Relaxed structures from a DFT study of these cases:
- bis(cyclopentadienyl)ruthenium adsorbed on amorphous InGaZnO4 with 6.9 OH per nm²
- the reaction O-H* + RuCp2 → O-Ru(C5H5)* + CpH (RuCp2 = bis(cyclopentadienyl)ruthenium) on amorphous InGaZnO4 with 6.9 OH per nm²
- the reaction RuCp2 → Ru(C5H5)* + C5H5* (RuCp2 = bis(cyclopentadienyl)ruthenium) on amorphous InGaZnO4 with 6.9 OH per nm²

They can include metastable forms and reference structures, such as a clean host or a free molecule. Learned potentials proposed many of the starting structures, and made any amorphous part.

A slab (C10Ga12H24In12O55RuZn12), relaxed in r2SCAN+rVV10 with the first 49 atoms held:
126
Lattice="10.829 0 0 0.3179 10.7511 0 0 0 32.5" pbc="T T F"
H 6.159 1.301 6.038
H 9.985 6.903 6
O 6.706 1.677 6.732
H 1.832 8.44 6.737
O 10.09 6.826 6.95
O 8.868 9.608 7.05
H 6.772 5.285 7.134
O 2.513 8.651 7.381
H 3.297 10.146 7.561
Zn 3.717 7.121 7.902
Zn 6.086 3.032 8.03
O 6.423 4.947 7.963
O 2.601 5.678 8.016
In 7.698 0.346 8.124
Zn 0.766 6.134 8.088
Ga 9.493 8.29 8.071
O 3.888 10.652 8.162
O 5.386 7.717 8.442
O 4.489 2.702 9.114
O 0.259 7.92 9.051
O 1.716 3.176 9.243
Zn 1.709 9.127 9.236
Ga 4.83 9.322 9.173
O 7.258 2.042 9.269
In 2.622 1.39 9.402
H 9.552 5.044 9.396
O 10.501 5.272 9.447
O 6.345 10.305 9.376
O 8.415 7.617 9.45
In 3.377 4.463 9.578
In 6.727 6.307 9.645
O 9.246 10.39 9.787
O 0.994 0.127 9.881
O 3.435 8.628 10.243
In 5.629 1.426 10.6
O 8.09 4.944 10.619
O 4.987 5.459 10.582
Ga 10.218 0.599 10.681
O 9.913 2.411 10.734
Zn 8.079 2.971 10.749
In 10.23 7.105 10.838
In 7.68 9.351 10.783
In 0.573 3.853 10.89
O 3.678 0.929 11.12
O 2.184 5.177 11.183
Zn 4.381 7.154 11.381
O 6.286 7.765 11.385
O 6.467 2.804 11.964
Zn 2.419 8.978 11.968
O 0.568 8.502 11.882
O 6.589 0.078 11.968
O 1.533 2.358 12.121
O 10.401 5.538 12.214
Zn 5.672 4.576 12.29
Ga 8.677 4.982 12.433
O 8.773 8.321 12.425
O 9.96 0.344 12.521
Ga 2.888 1.194 12.861
O 3.294 7.32 12.902
Ga 7.13 7.549 13.094
Ga 10.277 9.337 13.077
O 8.906 3.301 13.189
O 7.181 5.716 13.213
In 2.297 5.437 13.277
O 3.033 10.112 13.33
In 10.748 2.175 13.45
In 6.52 1.255 13.593
O 4.246 4.602 13.645
O 4.442 1.653 13.872
Zn 4.091 8.612 14.149
O 5.991 8.502 14.168
O 1.626 1.346 14.463
O 0.972 4.068 14.536
Ga 4.711 3.251 14.761
O 1.317 6.592 14.832
O 10.805 9.637 14.821
O 6.583 2.939 15.013
Ga 8.386 3.353 14.988
O 7.387 0.038 15.079
Zn 1.886 10.3 15.175
H 1.856 7.275 15.286
O 9.708 2.101 15.434
O 8.374 7.903 15.352
O 9.104 4.923 15.545
Ga 7.021 9.156 15.559
Zn 9.196 0.305 15.729
Ga 0.193 5.351 15.747
O 2.906 8.696 15.734
In 1.52 2.582 16.097
Zn 10.272 8.42 16.207
O 3.601 3.217 16.262
Ga 8.464 6.403 16.453
H 3.373 8.739 16.576
H 6.005 1.644 16.829
O 10.282 6.687 16.922
O 1.415 0.686 17.024
H 4.04 3.08 17.127
O 6.121 8.897 17.112
O 0.835 4.235 17.213
O 9.905 10.025 17.343
H 0.636 0.444 17.545
O 7.101 6.177 17.575
H 6.006 9.694 17.642
H 6.634 7.027 17.65
H 3.625 0.649 17.755
C 5.78 1.324 17.836
H 0.214 4.198 17.947
H 4.915 5.134 17.952
H 9.217 9.94 18.009
C 4.536 0.791 18.32
C 6.716 1.309 18.917
H 7.739 1.651 18.872
H 2.577 4.132 18.881
C 4.738 4.703 18.925
C 3.51 4.165 19.423
Ru 5.036 2.591 19.451
C 4.714 0.449 19.697
H 6.736 4.939 19.866
C 5.715 4.606 19.957
C 6.056 0.77 20.066
H 3.963 0.019 20.341
C 3.73 3.735 20.766
H 6.494 0.632 21.043
C 5.094 4.009 21.096
H 2.998 3.285 21.418
H 5.57 3.796 22.041

A slab (C10Ga12H24In12O55RuZn12), relaxed in r2SCAN+rVV10 with the first 49 atoms held:
126
Lattice="10.829 0 0 0.3179 10.7511 0 0 0 32.5" pbc="T T F"
H 6.159 1.301 6.038
H 9.985 6.903 6
O 6.706 1.677 6.732
H 1.832 8.44 6.737
O 10.09 6.826 6.95
O 8.868 9.608 7.05
H 6.772 5.285 7.134
O 2.513 8.651 7.381
H 3.297 10.146 7.561
Zn 3.717 7.121 7.902
Zn 6.086 3.032 8.03
O 6.423 4.947 7.963
O 2.601 5.678 8.016
In 7.698 0.346 8.124
Zn 0.766 6.134 8.088
Ga 9.493 8.29 8.071
O 3.888 10.652 8.162
O 5.386 7.717 8.442
O 4.489 2.702 9.114
O 0.259 7.92 9.051
O 1.716 3.176 9.243
Zn 1.709 9.127 9.236
Ga 4.83 9.322 9.173
O 7.258 2.042 9.269
In 2.622 1.39 9.402
H 9.552 5.044 9.396
O 10.501 5.272 9.447
O 6.345 10.305 9.376
O 8.415 7.617 9.45
In 3.377 4.463 9.578
In 6.727 6.307 9.645
O 9.246 10.39 9.787
O 0.994 0.127 9.881
O 3.435 8.628 10.243
In 5.629 1.426 10.6
O 8.09 4.944 10.619
O 4.987 5.459 10.582
Ga 10.218 0.599 10.681
O 9.913 2.411 10.734
Zn 8.079 2.971 10.749
In 10.23 7.105 10.838
In 7.68 9.351 10.783
In 0.573 3.853 10.89
O 3.678 0.929 11.12
O 2.184 5.177 11.183
Zn 4.381 7.154 11.381
O 6.286 7.765 11.385
O 6.467 2.804 11.964
Zn 2.419 8.978 11.968
O 0.552 8.516 11.887
O 6.583 0.073 11.969
O 1.539 2.354 12.113
O 10.396 5.532 12.201
Zn 5.665 4.568 12.297
Ga 8.677 4.98 12.439
O 9.96 0.341 12.526
O 8.75 8.307 12.493
Ga 2.896 1.184 12.865
O 3.326 7.327 12.913
Ga 7.081 7.53 13.061
Ga 10.27 9.338 13.107
O 8.899 3.298 13.197
O 7.168 5.707 13.203
In 2.324 5.441 13.265
O 3.062 10.105 13.318
In 10.746 2.183 13.435
In 6.575 1.27 13.593
O 4.27 4.606 13.685
O 4.471 1.642 13.859
Zn 4.11 8.63 14.185
O 6.028 8.388 14.265
O 1.604 1.323 14.447
O 1.014 4.082 14.504
O 1.247 6.646 14.707
Ga 4.734 3.218 14.77
O 10.743 9.6 14.87
O 6.617 2.945 15.033
Ga 8.412 3.427 15.013
O 7.797 10.727 14.988
H 1.764 7.332 15.182
Zn 1.859 10.3 15.205
O 9.735 2.165 15.45
O 9.117 5.079 15.397
Zn 9.222 0.353 15.726
Ga 0.195 5.392 15.662
O 2.851 8.699 15.706
Ga 6.904 9.252 15.659
In 1.494 2.57 16.082
O 8.157 8.012 16.178
O 3.631 3.055 16.265
H 2.916 5.499 16.347
H 5.517 6.121 16.331
Zn 10.185 8.497 16.385
H 3.334 8.787 16.539
Ga 8.571 6.306 16.734
O 5.57 9.734 16.795
H 5.434 10.687 16.783
O 10.396 6.702 16.944
O 1.422 0.7 17.032
H 3.813 3.683 16.997
O 0.821 4.254 17.13
C 3.425 6.06 17.111
C 4.813 6.391 17.106
O 10.011 10.189 17.409
H 0.623 0.458 17.526
H 0.3 4.279 17.938
O 7.791 5.295 17.979
H 9.342 10.159 18.097
H 6.853 5.447 18.161
C 2.818 6.66 18.253
C 5.071 7.194 18.26
H 5.939 2.829 18.384
H 1.77 6.609 18.502
H 6.016 7.636 18.53
H 3.296 2.449 18.81
Ru 4.341 5.24 18.921
C 3.84 7.363 18.961
C 5.342 3.3 19.151
C 3.939 3.119 19.362
H 3.708 7.929 19.87
C 5.824 4.202 20.148
H 6.846 4.533 20.253
C 3.555 3.919 20.478
H 2.56 3.999 20.887
C 4.719 4.586 20.965
H 4.757 5.265 21.802

A slab (C10Ga12H24In12O55RuZn12), relaxed in r2SCAN+rVV10 with the first 49 atoms held:
126
Lattice="10.829 0 0 0.3179 10.7511 0 0 0 32.5" pbc="T T F"
H 6.159 1.301 6.038
H 9.985 6.903 6
O 6.706 1.677 6.732
H 1.832 8.44 6.737
O 10.09 6.826 6.95
O 8.868 9.608 7.05
H 6.772 5.285 7.134
O 2.513 8.651 7.381
H 3.297 10.146 7.561
Zn 3.717 7.121 7.902
Zn 6.086 3.032 8.03
O 6.423 4.947 7.963
O 2.601 5.678 8.016
In 7.698 0.346 8.124
Zn 0.766 6.134 8.088
Ga 9.493 8.29 8.071
O 3.888 10.652 8.162
O 5.386 7.717 8.442
O 4.489 2.702 9.114
O 0.259 7.92 9.051
O 1.716 3.176 9.243
Zn 1.709 9.127 9.236
Ga 4.83 9.322 9.173
O 7.258 2.042 9.269
In 2.622 1.39 9.402
H 9.552 5.044 9.396
O 10.501 5.272 9.447
O 6.345 10.305 9.376
O 8.415 7.617 9.45
In 3.377 4.463 9.578
In 6.727 6.307 9.645
O 9.246 10.39 9.787
O 0.994 0.127 9.881
O 3.435 8.628 10.243
In 5.629 1.426 10.6
O 8.09 4.944 10.619
O 4.987 5.459 10.582
Ga 10.218 0.599 10.681
O 9.913 2.411 10.734
Zn 8.079 2.971 10.749
In 10.23 7.105 10.838
In 7.68 9.351 10.783
In 0.573 3.853 10.89
O 3.678 0.929 11.12
O 2.184 5.177 11.183
Zn 4.381 7.154 11.381
O 6.286 7.765 11.385
O 6.467 2.804 11.964
Zn 2.419 8.978 11.968
O 0.567 8.503 11.882
O 6.589 0.078 11.968
O 1.532 2.358 12.121
O 10.401 5.538 12.214
Zn 5.672 4.576 12.29
Ga 8.677 4.982 12.433
O 8.773 8.32 12.425
O 9.959 0.344 12.521
Ga 2.888 1.194 12.861
O 3.294 7.32 12.902
Ga 7.129 7.549 13.094
Ga 10.277 9.337 13.076
O 8.906 3.301 13.189
O 7.18 5.716 13.213
In 2.297 5.437 13.278
O 3.033 10.112 13.329
In 10.747 2.174 13.451
In 6.519 1.254 13.594
O 4.245 4.6 13.645
O 4.441 1.653 13.873
Zn 4.091 8.612 14.149
O 5.991 8.502 14.169
O 1.626 1.346 14.463
O 0.972 4.068 14.537
Ga 4.71 3.251 14.762
O 1.314 6.593 14.83
O 10.803 9.637 14.82
O 6.582 2.938 15.013
Ga 8.385 3.353 14.987
O 7.387 0.036 15.078
Zn 1.884 10.3 15.173
H 1.853 7.274 15.285
O 9.707 2.101 15.433
O 8.374 7.9 15.35
O 9.103 4.923 15.545
Ga 7.022 9.155 15.56
Zn 9.195 0.306 15.729
Ga 0.193 5.351 15.747
O 2.905 8.698 15.734
In 1.519 2.582 16.098
Zn 10.271 8.419 16.205
O 3.6 3.218 16.262
Ga 8.464 6.402 16.455
H 3.367 8.741 16.578
H 6.012 1.63 16.827
O 10.283 6.687 16.921
O 1.407 0.687 17.023
H 4.039 3.076 17.127
O 6.132 8.894 17.117
O 0.833 4.234 17.214
O 9.902 10.024 17.342
H 0.63 0.447 17.547
O 7.105 6.178 17.582
H 6.007 9.693 17.641
H 3.612 0.652 17.723
H 6.641 7.029 17.658
C 5.774 1.307 17.83
H 0.209 4.196 17.945
H 4.94 5.134 17.966
H 9.21 9.934 18.004
C 4.519 0.784 18.298
C 6.698 1.274 18.921
H 7.725 1.606 18.889
H 2.584 4.144 18.862
C 4.749 4.694 18.933
Ru 5.025 2.573 19.445
C 3.512 4.163 19.413
C 4.679 0.433 19.674
H 6.74 4.906 19.897
C 5.715 4.579 19.973
C 6.02 0.735 20.059
H 3.917 0.005 20.308
C 3.716 3.717 20.754
H 6.447 0.585 21.038
C 5.078 3.976 21.101
H 2.971 3.27 21.395
H 5.543 3.75 22.048

A slab (C10Ga12H24In12O55RuZn12), relaxed in r2SCAN+rVV10 with the first 49 atoms held:
126
Lattice="10.829 0 0 0.3179 10.7511 0 0 0 32.5" pbc="T T F"
H 6.159 1.301 6.038
H 9.985 6.903 6
O 6.706 1.677 6.732
H 1.832 8.44 6.737
O 10.09 6.826 6.95
O 8.868 9.608 7.05
H 6.772 5.285 7.134
O 2.513 8.651 7.381
H 3.297 10.146 7.561
Zn 3.717 7.121 7.902
Zn 6.086 3.032 8.03
O 6.423 4.947 7.963
O 2.601 5.678 8.016
In 7.698 0.346 8.124
Zn 0.766 6.134 8.088
Ga 9.493 8.29 8.071
O 3.888 10.652 8.162
O 5.386 7.717 8.442
O 4.489 2.702 9.114
O 0.259 7.92 9.051
O 1.716 3.176 9.243
Zn 1.709 9.127 9.236
Ga 4.83 9.322 9.173
O 7.258 2.042 9.269
In 2.622 1.39 9.402
H 9.552 5.044 9.396
O 10.501 5.272 9.447
O 6.345 10.305 9.376
O 8.415 7.617 9.45
In 3.377 4.463 9.578
In 6.727 6.307 9.645
O 9.246 10.39 9.787
O 0.994 0.127 9.881
O 3.435 8.628 10.243
In 5.629 1.426 10.6
O 8.09 4.944 10.619
O 4.987 5.459 10.582
Ga 10.218 0.599 10.681
O 9.913 2.411 10.734
Zn 8.079 2.971 10.749
In 10.23 7.105 10.838
In 7.68 9.351 10.783
In 0.573 3.853 10.89
O 3.678 0.929 11.12
O 2.184 5.177 11.183
Zn 4.381 7.154 11.381
O 6.286 7.765 11.385
O 6.467 2.804 11.964
Zn 2.419 8.978 11.968
O 0.556 8.509 11.889
O 6.582 0.073 11.969
O 1.544 2.358 12.112
O 10.398 5.539 12.207
Zn 5.672 4.572 12.292
Ga 8.681 4.975 12.438
O 9.966 0.345 12.527
O 8.757 8.312 12.487
Ga 2.9 1.188 12.867
O 3.311 7.318 12.907
Ga 7.094 7.526 13.057
Ga 10.278 9.344 13.103
O 8.899 3.299 13.203
O 7.179 5.706 13.207
In 2.319 5.42 13.28
O 3.064 10.103 13.318
In 10.758 2.192 13.446
In 6.581 1.277 13.588
O 4.272 4.6 13.67
O 4.473 1.639 13.868
O 6.031 8.396 14.243
Zn 4.117 8.62 14.154
O 1.625 1.322 14.446
O 0.96 4.059 14.5
Ga 4.746 3.224 14.762
O 1.375 6.562 14.847
O 10.787 9.591 14.859
O 7.492 -0.001 14.987
O 6.619 2.941 15.027
Ga 8.417 3.405 15.021
Zn 1.897 10.283 15.198
H 1.881 7.27 15.294
O 9.744 2.144 15.444
O 9.116 5.03 15.486
Ga 6.927 9.26 15.618
Zn 9.245 0.337 15.731
Ga 0.209 5.352 15.738
O 2.955 8.709 15.754
In 1.518 2.557 16.087
O 8.217 8.042 16.066
O 3.637 3.109 16.266
Zn 10.216 8.485 16.361
H 3.537 8.922 16.5
Ga 8.54 6.336 16.703
H 4.528 6.278 16.752
O 5.589 9.68 16.785
H 5.481 10.635 16.847
H 3.777 3.816 16.917
O 1.468 0.668 17.012
O 10.377 6.699 16.961
O 0.744 4.166 17.181
O 10.053 10.17 17.402
H 0.679 0.43 17.52
C 4.013 5.974 17.654
H 2.197 7.291 17.671
O 7.378 5.583 17.83
H 1.203 4.594 17.915
C 2.78 6.514 18.14
H 9.401 10.148 18.108
H 6.728 6.195 18.199
H 5.351 4.373 18.492
C 4.441 4.951 18.574
H 6.583 8.531 18.748
H 4.275 9.75 19.294
C 2.444 5.83 19.353
C 3.467 4.864 19.618
Ru 4.349 6.857 19.607
C 5.965 8.322 19.608
C 4.731 8.98 19.897
H 1.572 6.021 19.959
H 3.499 4.186 20.458
C 6.207 7.359 20.636
H 7.057 6.695 20.694
C 4.213 8.427 21.107
C 5.123 7.424 21.563
H 3.291 8.711 21.59
H 5.011 6.822 22.451

A slab (C10Ga12H24In12O55RuZn12), relaxed in r2SCAN+rVV10 with the first 49 atoms held:
126
Lattice="10.829 0 0 0.3179 10.7511 0 0 0 32.5" pbc="T T F"
H 6.159 1.301 6.038
H 9.985 6.903 6
O 6.706 1.677 6.732
H 1.832 8.44 6.737
O 10.09 6.826 6.95
O 8.868 9.608 7.05
H 6.772 5.285 7.134
O 2.513 8.651 7.381
H 3.297 10.146 7.561
Zn 3.717 7.121 7.902
Zn 6.086 3.032 8.03
O 6.423 4.947 7.963
O 2.601 5.678 8.016
In 7.698 0.346 8.124
Zn 0.766 6.134 8.088
Ga 9.493 8.29 8.071
O 3.888 10.652 8.162
O 5.386 7.717 8.442
O 4.489 2.702 9.114
O 0.259 7.92 9.051
O 1.716 3.176 9.243
Zn 1.709 9.127 9.236
Ga 4.83 9.322 9.173
O 7.258 2.042 9.269
In 2.622 1.39 9.402
H 9.552 5.044 9.396
O 10.501 5.272 9.447
O 6.345 10.305 9.376
O 8.415 7.617 9.45
In 3.377 4.463 9.578
In 6.727 6.307 9.645
O 9.246 10.39 9.787
O 0.994 0.127 9.881
O 3.435 8.628 10.243
In 5.629 1.426 10.6
O 8.09 4.944 10.619
O 4.987 5.459 10.582
Ga 10.218 0.599 10.681
O 9.913 2.411 10.734
Zn 8.079 2.971 10.749
In 10.23 7.105 10.838
In 7.68 9.351 10.783
In 0.573 3.853 10.89
O 3.678 0.929 11.12
O 2.184 5.177 11.183
Zn 4.381 7.154 11.381
O 6.286 7.765 11.385
O 6.467 2.804 11.964
Zn 2.419 8.978 11.968
O 0.568 8.502 11.882
O 6.589 0.078 11.967
O 1.533 2.357 12.12
O 10.401 5.538 12.214
Zn 5.672 4.577 12.29
Ga 8.677 4.981 12.433
O 8.773 8.321 12.424
O 9.96 0.344 12.521
Ga 2.889 1.194 12.861
O 3.295 7.32 12.902
Ga 7.13 7.549 13.095
Ga 10.277 9.336 13.076
O 8.906 3.299 13.188
O 7.18 5.716 13.213
In 2.297 5.437 13.277
O 3.033 10.112 13.33
In 10.747 2.173 13.448
In 6.52 1.254 13.593
O 4.246 4.601 13.645
O 4.442 1.653 13.872
Zn 4.092 8.613 14.149
O 5.991 8.503 14.17
O 1.627 1.346 14.463
O 0.973 4.07 14.536
Ga 4.711 3.251 14.761
O 1.315 6.594 14.829
O 10.804 9.637 14.82
O 6.584 2.939 15.013
Ga 8.387 3.351 14.987
O 7.392 0.036 15.074
Zn 1.884 10.301 15.173
H 1.854 7.277 15.283
O 8.374 7.895 15.341
O 9.711 2.102 15.434
O 9.106 4.922 15.541
Ga 7.028 9.155 15.557
Zn 9.198 0.307 15.731
Ga 0.194 5.353 15.746
O 2.904 8.698 15.733
In 1.516 2.584 16.096
Zn 10.268 8.418 16.204
O 3.6 3.22 16.262
Ga 8.463 6.4 16.449
H 3.362 8.738 16.58
H 6.039 1.652 16.833
O 10.28 6.687 16.921
O 1.409 0.688 17.022
H 4.038 3.078 17.126
O 6.156 8.891 17.125
O 0.836 4.238 17.213
O 9.891 10.019 17.342
H 0.637 0.449 17.553
O 7.1 6.166 17.57
H 6.02 9.691 17.644
H 3.634 0.665 17.698
H 6.64 7.019 17.656
C 5.794 1.317 17.831
H 0.214 4.202 17.946
H 4.932 5.125 17.974
H 9.191 9.929 17.996
C 4.536 0.791 18.282
C 6.709 1.273 18.928
H 7.737 1.603 18.908
H 2.586 4.13 18.89
C 4.749 4.688 18.943
C 3.518 4.153 19.434
Ru 5.034 2.568 19.451
C 4.683 0.425 19.656
H 6.747 4.904 19.892
C 5.724 4.575 19.977
C 6.022 0.723 20.055
H 4.233 10.743 20.278
C 3.733 3.71 20.773
H 6.44 0.563 21.037
C 5.097 3.973 21.109
H 2.995 3.261 21.421
H 5.568 3.752 22.054

A slab (C10Ga12H24In12O55RuZn12), relaxed in r2SCAN+rVV10 with the first 49 atoms held:
126
Lattice="10.829 0 0 0.3179 10.7511 0 0 0 32.5" pbc="T T F"
H 6.159 1.301 6.038
H 9.985 6.903 6
O 6.706 1.677 6.732
H 1.832 8.44 6.737
O 10.09 6.826 6.95
O 8.868 9.608 7.05
H 6.772 5.285 7.134
O 2.513 8.651 7.381
H 3.297 10.146 7.561
Zn 3.717 7.121 7.902
Zn 6.086 3.032 8.03
O 6.423 4.947 7.963
O 2.601 5.678 8.016
In 7.698 0.346 8.124
Zn 0.766 6.134 8.088
Ga 9.493 8.29 8.071
O 3.888 10.652 8.162
O 5.386 7.717 8.442
O 4.489 2.702 9.114
O 0.259 7.92 9.051
O 1.716 3.176 9.243
Zn 1.709 9.127 9.236
Ga 4.83 9.322 9.173
O 7.258 2.042 9.269
In 2.622 1.39 9.402
H 9.552 5.044 9.396
O 10.501 5.272 9.447
O 6.345 10.305 9.376
O 8.415 7.617 9.45
In 3.377 4.463 9.578
In 6.727 6.307 9.645
O 9.246 10.39 9.787
O 0.994 0.127 9.881
O 3.435 8.628 10.243
In 5.629 1.426 10.6
O 8.09 4.944 10.619
O 4.987 5.459 10.582
Ga 10.218 0.599 10.681
O 9.913 2.411 10.734
Zn 8.079 2.971 10.749
In 10.23 7.105 10.838
In 7.68 9.351 10.783
In 0.573 3.853 10.89
O 3.678 0.929 11.12
O 2.184 5.177 11.183
Zn 4.381 7.154 11.381
O 6.286 7.765 11.385
O 6.467 2.804 11.964
Zn 2.419 8.978 11.968
O 0.566 8.503 11.883
O 6.594 0.079 11.967
O 1.535 2.357 12.119
O 10.401 5.538 12.213
Zn 5.671 4.576 12.288
Ga 8.678 4.98 12.434
O 8.77 8.322 12.439
O 9.968 0.344 12.524
Ga 2.892 1.193 12.862
O 3.291 7.317 12.901
Ga 7.121 7.547 13.085
Ga 10.282 9.338 13.084
O 8.911 3.301 13.19
O 7.183 5.717 13.218
In 2.287 5.439 13.28
O 3.031 10.112 13.33
In 10.759 2.178 13.456
In 6.533 1.258 13.59
O 4.245 4.605 13.646
O 4.453 1.658 13.858
O 5.985 8.5 14.16
Zn 4.082 8.611 14.151
O 1.641 1.351 14.466
O 0.979 4.071 14.535
Ga 4.736 3.253 14.746
O 1.289 6.604 14.828
O 10.797 9.626 14.836
O 6.596 2.939 15.011
Ga 8.397 3.346 14.992
O 7.386 0.048 15.089
Zn 1.882 10.309 15.192
H 1.832 7.284 15.281
O 9.717 2.091 15.422
O 8.342 7.917 15.419
O 9.116 4.913 15.553
Ga 6.993 9.173 15.555
Zn 9.202 0.301 15.74
O 2.891 8.69 15.73
Ga 0.201 5.353 15.768
In 1.575 2.599 16.097
Zn 10.246 8.419 16.236
O 3.66 3.205 16.271
Ga 8.443 6.381 16.455
H 3.357 8.734 16.572
O 10.254 6.679 16.946
O 1.475 0.704 17.015
H 6.545 1.321 17.04
H 4.133 2.979 17.084
O 6.023 9.037 17.085
O 0.948 4.277 17.189
O 9.9 10.03 17.356
O 7.036 6.061 17.513
H 5.778 9.891 17.455
H 0.756 0.488 17.622
H 6.524 6.875 17.619
H 9.904 2.249 17.742
H 6.054 3.903 17.729
C 6.249 1.67 18.021
H 0.45 4.239 18.014
H 9.204 10.003 18.02
C 5.954 3.034 18.366
H 9.181 4.674 18.724
C 9.675 2.473 18.775
C 6.09 0.877 19.204
C 9.29 3.757 19.286
H 6.562 10.561 19.287
Ru 7.649 2.366 19.532
H 9.903 0.494 19.798
C 5.605 3.07 19.754
C 9.644 1.54 19.858
C 5.691 1.741 20.269
H 5.337 3.954 20.31
C 9.018 3.608 20.681
C 9.234 2.241 21.033
H 5.485 1.439 21.284
H 8.698 4.394 21.347
H 9.115 1.814 22.016

A slab (C5Ga12H18In12O55RuZn12), relaxed in r2SCAN+rVV10 with the first 49 atoms held:
115
Lattice="10.829 0 0 0.3179 10.7511 0 0 0 32.5" pbc="T T F"
H 6.159 1.301 6.038
H 9.985 6.903 6
O 6.706 1.677 6.732
H 1.832 8.44 6.737
O 10.09 6.826 6.95
O 8.868 9.608 7.05
H 6.772 5.285 7.134
O 2.513 8.651 7.381
H 3.297 10.146 7.561
Zn 3.717 7.121 7.902
Zn 6.086 3.032 8.03
O 6.423 4.947 7.963
O 2.601 5.678 8.016
In 7.698 0.346 8.124
Zn 0.766 6.134 8.088
Ga 9.493 8.29 8.071
O 3.888 10.652 8.162
O 5.386 7.717 8.442
O 4.489 2.702 9.114
O 0.259 7.92 9.051
O 1.716 3.176 9.243
Zn 1.709 9.127 9.236
Ga 4.83 9.322 9.173
O 7.258 2.042 9.269
In 2.622 1.39 9.402
H 9.552 5.044 9.396
O 10.501 5.272 9.447
O 6.345 10.305 9.376
O 8.415 7.617 9.45
In 3.377 4.463 9.578
In 6.727 6.307 9.645
O 9.246 10.39 9.787
O 0.994 0.127 9.881
O 3.435 8.628 10.243
In 5.629 1.426 10.6
O 8.09 4.944 10.619
O 4.987 5.459 10.582
Ga 10.218 0.599 10.681
O 9.913 2.411 10.734
Zn 8.079 2.971 10.749
In 10.23 7.105 10.838
In 7.68 9.351 10.783
In 0.573 3.853 10.89
O 3.678 0.929 11.12
O 2.184 5.177 11.183
Zn 4.381 7.154 11.381
O 6.286 7.765 11.385
O 6.467 2.804 11.964
Zn 2.419 8.978 11.968
O 0.569 8.484 11.89
O 6.582 0.075 11.975
O 1.523 2.349 12.138
Zn 5.72 4.596 12.23
O 10.418 5.537 12.218
Ga 8.702 4.963 12.446
O 10.017 0.341 12.538
O 8.769 8.333 12.454
Ga 2.881 1.197 12.855
O 3.269 7.339 12.892
O 8.917 3.256 13.144
Ga 7.118 7.547 13.08
Ga 10.306 9.34 13.093
O 7.206 5.719 13.214
In 2.258 5.479 13.265
O 3.002 10.13 13.332
In 10.807 2.18 13.543
O 4.244 4.685 13.5
In 6.496 1.246 13.605
O 4.438 1.707 13.837
O 5.943 8.468 14.147
Zn 4.038 8.625 14.155
O 1.701 1.39 14.537
O 1.088 4.062 14.547
Ga 4.69 3.363 14.628
Ga 8.401 3.291 14.947
O 1.256 6.616 14.88
O 10.806 9.58 14.865
O 6.572 2.999 15.032
O 7.349 0.011 15.088
O 9.187 4.889 15.322
H 1.807 7.281 15.342
Zn 1.906 10.359 15.263
O 9.648 2.021 15.396
O 8.26 7.881 15.444
Ga 6.915 9.156 15.549
Zn 9.197 0.232 15.726
Ga 0.209 5.281 15.764
O 2.904 8.728 15.77
In 2.061 2.702 16.112
Zn 10.192 8.326 16.227
O 4.02 3.462 16.308
Ga 8.366 6.237 16.258
H 3.461 8.835 16.552
O 6.763 5.509 16.802
H 6.081 6.181 16.924
O 10.115 6.568 16.939
O 5.821 9.006 16.994
O 1.812 0.822 17.084
O 0.875 4.145 17.168
H 7.018 0.651 17.295
Ru 6.063 3.268 17.253
O 9.88 9.942 17.334
H 1.116 0.733 17.744
H 5.932 9.687 17.662
C 6.793 1.462 17.973
H 1.043 4.532 18.031
H 8.758 2.573 18.093
H 9.272 9.918 18.076
C 7.709 2.511 18.35
H 4.604 1.16 18.405
C 5.507 1.74 18.546
C 6.962 3.446 19.139
C 5.614 2.978 19.279
H 7.338 4.386 19.517
H 4.823 3.47 19.824
